quartz-type germanium oxide, Ga atom occupying a Ge lattice site, Ga doping level: 11.1% by r2SCAN → lattice constant a 5.008 Å, lattice constant c 5.644 Å, mean distance from the doped site to its 4 nearest neighbours 1.837 Å, change in volume per atom 0.520 %